Simulation summary

* VMoPt12Pd2 (I4/mmm): PBEsol mean atomic volume 15 Å3/atom
* MgZrNi2Bi2 (Fdd2): r2SCAN calculated maximum gap around the Fermi energy 0.274 eV, calculated E_LUMO − E_HOMO 0.274 eV
* Pb8S4SeTe3 (P-1), neutral Pb-on-S antisite defect (Pb_{S}) (site 1 of 2), 32-atom host supercell, chemical potentials taken from the elemental phases: PET-OMAD-S (machine-learned potential) ΔEf 2.3 eV
* (10-11)-oriented corundum-type V2O3 surface, 4.0 Å thick film: HSE06 magnetic moment per atom 0.4 μB per atom
* Bi2O2BrI (P4mm), nanosheet, N = 2 layers: r2SCAN (remark: doubtful) ionization potential (IP) 6.8 eV
* Ba4PtAg2 (C2/m): HSE06 average DOS within approximately ±0.2 eV of the Fermi level 0.492 states/eV per atom
* ScHf2Ir9 (P4/mmm), neutral vacancy on the Ir sublattice (V_{Ir}) (site 1 of 4), supercell of 24 atoms: r2SCAN average DOS within approximately ±0.4 eV of the Fermi level 0.808 states/eV per atom
* V6CoRh (Pm-3): PBEsol mean atomic volume 13 Å3/atom
* AgRh5Se8 (I-4m2), neutral vacancy on the Rh sublattice (V_{Rh}) (4-fold site), supercell of 28 atoms: HSE06 average DOS within approximately ±0.4 eV of the Fermi level 0.387 states/eV per atom
* Sc4Pd2Ag, (0001) thin film, about 15 Å thick, orientation given in the ordered crystal's axes, with erbium in place of the outermost scandium: r2SCAN magnetic moment per atom 0.4 μB per atom
* (110)-oriented Hf5TaFe4 surface (P4/mmm), 8.8 Å thick film: PBEsol average distance from each atom to its closest neighbor 2.603 angstrom, film thickness t from the outermost nuclear positions 6.706 angstrom, smallest interatomic separation 2.506 angstrom
* LaMnF5 (C2/c), Sc atom occupying a La lattice site (Sc_{La}), on 1 of 4 sublattice sites: r2SCAN+rVV10 (remark: not the ground state) total spin magnetic moment of the cell 20 μ_B, maximum site-projected spin moment 4.394 μ_B